Simulation summary

formula	symmetry	system	method	density of states within about 0.4 eV of the Fermi level [states/eV per atom]
In3NAsSb	Cm, No. 8	neutral indium vacancy defect (VIn) (site 2 of 3), 36-site supercell	DFT (LDA)	0.192